Formula & System & Method & Interatomic distance between La and the 4th nearest of the silicon atoms neighboring it or its starting position [Å] & Stretching constant k(La–Si) for the 4th nearest Si among atoms neighboring La or its starting site [eV/Å²] & La–C distance (3rd to 4th nearest C among the neighbors of La and of its initial site) [Å] & La–C stretching force constant for the 3rd to 4th nearest C among the neighbors of La and of its initial site [eV/Å²] \\
\hline
4H-SiC & La_C center, 4H polytype, hexagonal C site, charge state -1, La relaxed off-center & r2SCAN & 2.73 & 10.1 & 2.75 & 1.1 \\